Computed values

Q: What does WC give for Au3Ag2Sn3 [P6_3/mcm] (remark: doubtful: it includes the strain energy of another functional's geometry)?
A: The energy of formation is -0.08 eV per atom.

Q: What does DFT (r2SCAN) give for In2SbAsS6Se2 [P1]?
A: The energy of formation is -0.33 eV per atom.

Task: estimate the rMS-RPBEl result for Y2Hf4C3N3 [P2/m] (remark: doubtful: it includes the strain energy of another functional's geometry).
Answer: energy of formation -1.26 eV per atom

Q: What does SevenNet-l3i5 (machine-learned potential) give for BaAg2VSeS3 [P1]?
A: The energy of formation is -0.87 eV per atom.

Q: What does DFT-LDA give for Mg2Cd4S4TeSe [Cm] (remark: doubtful: it includes the strain energy of another functional's geometry)?
A: The energy of formation is -0.85 eV per atom.

Task: estimate the r2SCAN+rVV10 result for In2TiSe3 [P2_1/m].
Answer: energy of formation -0.82 eV per atom

Task: estimate the hybrid DFT (HSE06) result for TiW3 [Fm-3m] (remark: doubtful: it includes the strain energy of another functional's geometry).
Answer: energy of formation -0.01 eV per atom

Q: What does TM give for Au5Ag [P-62m] (remark: doubtful: it includes the strain energy of another functional's geometry)?
A: The energy of formation is -0.02 eV per atom.